Simulation summary

According to HSE06+D3, trigonal Br₂CLu₂ (P3̄m1) has a total magnetic moment per atom of 0.00 μB per atom. At the r2SCAN+rVV10 level, orthorhombic Cu₂HgI₂Te (Cmc2₁) shows a total magnetic moment per atom of 0.00 μB per atom. According to r2SCAN+rVV10, HfNCl (P4/nmm) has a total magnetic moment per atom of 0.00 μB per atom. According to r²SCAN, Mo5NiGe2 (I4/mcm) has a total magnetic moment per atom of 0.00 μB per atom. According to r²SCAN, tetragonal Pt₂SSe (P4̄m2) has a total magnetic moment per atom of 0.00 μB per atom. At the r²SCAN level, BeTi3N4 (R3m) shows a total magnetic moment per atom of 0.00 μB per atom. According to HSE06, RbInW2O8 (P-3m1) has a total magnetic moment per atom of 0.00 μB per atom. According to r2SCAN+rVV10, rhombohedral N₄TiZr₂ (R3̄m) has a total magnetic moment per atom of 0.00 μB per atom.